[GGA-PBEsol] SnO (tin monoxide) [P2_12_12_1], F_O center (site 2 of 2), 1 in every 16 substituted: calculated max. energy gap near EF = 0.447 eV, calculated occupied-unoccupied gap = 0.000 eV; vs lab value: undoped SnO (P4/nmm): band gap = 0.7 eV (indirect, approximate)
[r²SCAN] Y2CoAl [P4/mmm], (110) surface, 4.8 Å film: specific surface energy = 1.3 J m⁻²
[r2SCAN+D3(BJ)] W2VReS8 [Pmm2], P_S center (site 4 of 4), 1 in every 16 substituted: substitution energy E_sub = 1.8 eV
[r²SCAN] CoAl [P3m1], Cu substituting for Co (site 2 of 4), 25% Cu: D(E) averaged from about 0.4 eV below to about 0.4 eV above EF = 0.586 states/eV per atom, spin polarization around the Fermi energy = -39.08 %, M_tot per cell = 3.585 Bohr magnetons, largest on-site spin moment = 1.519 Bohr magnetons